First-principles data

Crystal & Symmetry & System & experimental value & Theory & Remark & Result \\
\hline
orthorhombic Zn3Sn5 & No. 47 & - & - & r²SCAN & - & density 7.098 g/cc; average nearest-neighbor distance 2.906 Å; lattice parameter a 4.143 Å; b 5.331 Å; c lattice constant 8.364 Å; average nearest-neighbor distance at the 12-coordinate Zn site 3.220 Å \\
monoclinic HfNbPt2S8 & No. 10 & - & - & rev-vdW-DF2 & - & density 6.381 g/cc; average nearest-neighbor distance 2.443 Å; lattice parameter a 8.053 Å; b 3.561 Å; c lattice constant 8.337 Å; β (conventional cell) 92.26 deg \\
tetragonal Hf2NbGa2 & No. 127 & - & - & r²SCAN & - & density 10.69 g/cc; average nearest-neighbor distance 2.633 Å; lattice parameter a 7.076 Å; c lattice constant 3.655 Å; average nearest-neighbor distance at the 6-coordinate Hf site 2.791 Å \\
orthorhombic RuCo3Ni & No. 44 & - & - & GGA-PBEsol & - & density 10.21 g/cc; average nearest-neighbor distance 2.431 Å; lattice parameter a 2.514 Å; b 3.503 Å; c lattice constant 12.43 Å; average nearest-neighbor distance at the 12-coordinate Ru site 2.513 Å \\
orthorhombic CrPd2 & No. 69 & - & - & GGA-PBEsol & - & density 10.62 g/cc; average nearest-neighbor distance 2.630 Å; lattice parameter a 3.818 Å; b 3.822 Å; c lattice constant 11.35 Å; average nearest-neighbor distance at the 12-coordinate Pd site 2.713 Å \\
tetragonal Ba2ScSnO6 & No. 123 & P4/mmm order with 33% unlike pairs & - & r²SCAN & - & density 6.174 g/cc; average nearest-neighbor distance 2.233 Å \\
Ni3Si & Pm-3m & -1% biaxial strain in the (110) plane & unstrained Ni3Si (cubic, Pm-3m): density = 7.87 g/cm³ (calculated from X-ray lattice constants) & r²SCAN & - & density 8.255 g/cc; average nearest-neighbor distance 2.425 Å; minimum first-shell distance around Si 2.425 Å; largest Si–ligand distance in the first coordination shell 2.469 Å; out-of-plane strain ε_⊥ for the (110) orientation 0.770 % \\
BiPTe2S4 & P1 & at 2 GPa & - & GGA-PBEsol & - & density 5.289 g/cc; average nearest-neighbor distance 2.320 Å; minimum first-shell distance around Te 2.446 Å; largest Te–ligand distance in the first coordination shell 2.799 Å; dilatation ΔV/V -10.39 % \\
orthorhombic KCaSn2O6 & No. 65 & - & - & r²SCAN & - & density 5.177 g/cc; average nearest-neighbor distance 2.160 Å; lattice parameter a 8.069 Å; b 8.074 Å; c lattice constant 4.063 Å; average nearest-neighbor distance at the 6-coordinate Sn site 2.041 Å \\
tetragonal HfVCoSi2 & No. 119 & - & - & GGA-PBEsol & - & density 7.584 g/cc; average nearest-neighbor distance 2.465 Å; lattice parameter a 3.574 Å; c lattice constant 11.81 Å; average nearest-neighbor distance at the 8-coordinate V site 2.766 Å \\
tetragonal SiO2 & No. 141 & - & SiO2 (hexagonal quartz-like): density = 2.65 g/cm³ & GGA-PBEsol & - & density 3.844 g/cc; average nearest-neighbor distance 1.766 Å; lattice parameter a 3.501 Å; c lattice constant 8.471 Å; average nearest-neighbor distance at the 6-coordinate Si site 1.779 Å \\
tetragonal AgCd6Sn & No. 123 & - & - & r²SCAN & - & density 8.602 g/cc; average nearest-neighbor distance 3.056 Å; lattice parameter a 4.407 Å; c lattice constant 8.957 Å; average nearest-neighbor distance at the 12-coordinate Cd site 3.134 Å \\
1T-TaS2 & P-3m1 & - & density = 7.1 g/cm³ (1s, pycnometry), a = 3.365 Å (1T) & r²SCAN+D3(BJ) & - & density 7.011 g/cc; average nearest-neighbor distance 2.465 Å; lattice parameter a 3.364 Å; c lattice constant 5.923 Å; min. NN distance for Ta 2.465 Å \\
HfWO4 & I41md & - & - & r²SCAN & doubtful & density 9.957 g/cc; average nearest-neighbor distance 1.991 Å; average nearest-neighbor distance at the 6-coordinate Hf site 2.107 Å \\
Cu2AlBSe4 & Ama2 & - & - & r²SCAN & - & density 5.162 g/cc; average nearest-neighbor distance 2.192 Å; lattice parameter a 7.677 Å; b 7.689 Å; c lattice constant 10.48 Å; average nearest-neighbor distance at the 4-coordinate Al site 2.420 Å \\
CdCuGe2P3As & P1 & - & - & r²SCAN & - & density 4.809 g/cc; average nearest-neighbor distance 2.337 Å; lattice parameter a 5.562 Å; b 5.609 Å; c lattice constant 6.670 Å; average nearest-neighbor distance at the 4-coordinate Cu site 2.303 Å \\